- hydroxylated (101) face of α-cristobalite SiO2 with 4.9 OH nm⁻² present as single silanols, band of the bend of OH bonded to Hf and Si (the higher in wavenumber of 2 such; one mode per cell) at the reacting site after the step Ta-O-H* + HfCl4 → Ta-O-HfCl3* + HCl (earlier: TaCl5 binds at O-H and loses Cl as HCl, then H2O replaces the grafted group's Cl with OH, releasing HCl (four times)), cell area 1.6 nm²: PBEsol (remark: not checked against measurements; the product may have lower forms) infrared intensity (per cell, field normal to the surface) 120 km/mol